Calculated properties

[the RPA on the spins' coupling (on r2SCAN+U's orbitals)] VCu2Sr2F12 (P-1): energy of antiparallel relative to parallel spins in the random phase approximation = -6 meV per magnetic atom